Ga<sub>3</sub>In<sub>2</sub>P<sub>3</sub>S<sub>3</sub> in Pm, neutral missing Ga atom (next to 3 P and 1 S), supercell size: 33 atoms; DFT-PBEsol (remark: doubtful); net spin moment of the cell: 0.324 μB; largest spin moment on one atom: 0.076 μB
2H-copper aluminum oxide in P6<sub>3</sub>/mmc, P on the O site, substitution level 1/16; AK13; net spin moment of the cell: 1 μB; largest spin moment on one atom: 0.311 μB
InSc<sub>2</sub>F<sub>7</sub> in Cmmm, neutral F self-interstitial, supercell size: 30 atoms; DFT (r2SCAN); net spin moment of the cell: 1 μB; largest spin moment on one atom: 0.265 μB
Ga<sub>3</sub>Cu<sub>3</sub>SiSe<sub>8</sub> in P-4, Mn on the Cu site (site 2 of 2), substitution level 1/6; BEEF-vdW (remark: doubtful: the moment doesn't fit the electron count, so bands are partly filled on this k-mesh); net spin moment of the cell: 4.217 μB; largest spin moment on one atom: 3.871 μB
MgCa<sub>2</sub>BaSi<sub>2</sub>O<sub>8</sub> in P-3, Fe on the Si site, substitution level 1/6; DFT-PBEsol; net spin moment of the cell: 4 μB; largest spin moment on one atom: 2.749 μB
AlFe<sub>3</sub>Y<sub>2</sub> in R-3m, neutral Fe antisite on the Al site, supercell size: 24 atoms; DFT (r2SCAN) (remark: doubtful); net spin moment of the cell: 23.97 μB
gamma-GaSe in R3m, Ta substituting for Ga (site 2 of 2), 1 in 14; rVV10; net spin moment of the cell: 2 μB; largest spin moment on one atom: 0.930 μB
PbThI<sub>6</sub> in P-31c, Te on the I site, substitution level 1/24; Hartree-Fock; net spin moment of the cell: 1 μB; largest spin moment on one atom: 0.670 μB
RhTlFr<sub>2</sub>F<sub>6</sub> in Fm-3m, Mg on the Tl site, substitution level 1/4; DFT-PBEsol; net spin moment of the cell: 1 μB; largest spin moment on one atom: 0.233 μB
ZnCd<sub>3</sub>S<sub>2</sub>Se<sub>2</sub> in Cmm2, Sb on the Se site, substitution level 1/8; r2SCAN+D4; net spin moment of the cell: 1 μB; largest spin moment on one atom: 0.261 μB
Mg<sub>2</sub>SiO<sub>4</sub> (magnesium orthosilicate) in Cmc2<sub>1</sub>, W on the Si site, substitution level 1/10; r2SCAN+D3(BJ) (remark: doubtful: the run may have ended in a false, metastable or unconverged electronic or spin state); net spin moment of the cell: 2 μB; largest spin moment on one atom: 0.950 μB
LiNa<sub>3</sub>I<sub>4</sub> in Cmmm, Cd on the Na site (site 2 of 2), substitution level 1/12; DFT-PBEsol; net spin moment of the cell: 0.925 μB; largest spin moment on one atom: 0.405 μB
In2Al4P3Sb3 in P3m1, Si substituting for In (next to 3 P and 1 Sb), 1 in 8; DFT-PBEsol (remark: doubtful: the moment doesn't fit the electron count, so bands are partly filled on this k-mesh); net spin moment of the cell: 0.523 μB; largest spin moment on one atom: 0.061 μB
Al<sub>4</sub>InP<sub>5</sub> in I-4, O on the P site (next to 4 Al), substitution level 1/15; DFT (r2SCAN); net spin moment of the cell: 0.926 μB; largest spin moment on one atom: 0.030 μB
MnCsTe<sub>2</sub> in P-1, Mg on the Mn site, substitution level 1/8; PBE0; net spin moment of the cell: 3 μB; largest spin moment on one atom: 4.211 μB
W<sub>2</sub>GaCuO<sub>8</sub> in C2/c, F on the O site (next to 1 Cu and 2 W), substitution level 1/32; DFT (r2SCAN); net spin moment of the cell: 1 μB; largest spin moment on one atom: 0.387 μB